Formula, Space group, System, Method, Remark, Result
D019 Fe3Sn, P6_3/mmc, "Si-on-Sn substitution, 16.7% Si doping", PBEsol+DMFT, -, largest lasting moment of a d shell in the paramagnet 2.022 μB; largest instantaneous moment of a d shell 2.441 μB
zirconium tungsten oxide (ZrW4O12), I4/mmm, "Mo-on-W substitution, on 1 of 8 sublattice sites", PBEsol+DMFT, -, largest lasting moment of a d shell in the paramagnet 0.588 μB; largest instantaneous moment of a d shell 1.774 μB
tantalum iron boride (Ta2FeB2), P4/mbm, "neutral vacant Fe site, cell size N_atoms = 30", PBEsol+DMFT, -, largest lasting moment of a d shell in the paramagnet 1.374 μB; largest instantaneous moment of a d shell 2.066 μB
Tb-Fe-Al compound TbFe4Al8, I4/mmm, "neutral vacant Fe site, cell size N_atoms = 26", PBEsol+DMFT, -, largest lasting moment of a d shell in the paramagnet 1.069 μB; largest instantaneous moment of a d shell 1.935 μB
silver vanadium selenide (Ag3VSe4), P-43m, -, PBEsol+DMFT, -, largest lasting moment of a d shell in the paramagnet 0.095 μB; largest instantaneous moment of a d shell 1.748 μB
AsCrS4, C2/m, -, PBEsol+DMFT, -, largest lasting moment of a d shell in the paramagnet 3.071 μB; largest instantaneous moment of a d shell 3.290 μB
CsCrTe2, R3m, "neutral Te vacancy (site 1 of 2), 28-atom cell", PBEsol+DMFT, -, largest lasting moment of a d shell in the paramagnet 3.993 μB; largest instantaneous moment of a d shell 4.114 μB
CoGeO3, C2/c, "(001) surface, 9.9 Å film", PBEsol+DMFT, -, largest lasting moment of a d shell in the paramagnet 2.903 μB; largest instantaneous moment of a d shell 2.923 μB
barium vanadium oxide (Ba2V3O9), P2_1, -, PBEsol+DMFT, -, largest lasting moment of a d shell in the paramagnet 0.994 μB; largest instantaneous moment of a d shell 1.575 μB
Cl3FRb2V, Immm, -, PBEsol+DMFT, not the ground state, largest lasting moment of a d shell in the paramagnet 2.969 μB; largest instantaneous moment of a d shell 3.021 μB
iron platinum palladium phosphide (FePt4PdP), P4/mmm, -, PBEsol+DMFT, not the ground state, largest lasting moment of a d shell in the paramagnet 3.090 μB; largest instantaneous moment of a d shell 3.188 μB
vanadium nitride, I4_1md, "(110)-oriented surface, 4.7-Å-thick slab", PBEsol+DMFT, -, largest lasting moment of a d shell in the paramagnet 0.439 μB; largest instantaneous moment of a d shell 1.755 μB
tungsten molybdenum oxide (WMo2O8), P-3m1, "two-dimensional crystal, layer count 1", PBEsol+DMFT, -, largest lasting moment of a d shell in the paramagnet 0.109 μB; largest instantaneous moment of a d shell 1.598 μB; mass enhancement of the quasiparticles 1.067
tantalum manganese germanide (Ta2Mn3Ge), P6_3/mmc, -, PBEsol+DMFT, -, largest lasting moment of a d shell in the paramagnet 1.146 μB; largest instantaneous moment of a d shell 2.261 μB
Fe-Ir compound Fe2Ir, Cmcm, "(001)-oriented surface, 4.0-Å-thick slab", PBEsol+DMFT, not the ground state, largest lasting moment of a d shell in the paramagnet 2.238 μB; largest instantaneous moment of a d shell 2.639 μB
BaFO4Ru, C2/m, "Co-on-Ru substitution, on 1 of 4 sublattice sites", PBEsol+DMFT, -, largest lasting moment of a d shell in the paramagnet 0.892 μB; largest instantaneous moment of a d shell 1.763 μB